| Compound | Case | Method | Remark | Length of the breaking Mo-Cl bond in the transition state [angstrom] | ν‡ (magnitude of the imaginary frequency, fixed slab) [cm-1] | net Bader charge of the adsorbate at the transition state [e] | ZPE correction to the forward barrier [eV] |
|---|---|---|---|---|---|---|---|
| the reaction MoO2Cl2* → MoO2Cl* + Cl* on Mo(110) precovered with 8.0 Cl per nm² | 1.12 nm² cell | rev-vdW-DF2 | the layer rearranges into a higher form than its reference, and a lower one may exist | 3.08 | 68 | -2.08 | -0.02 |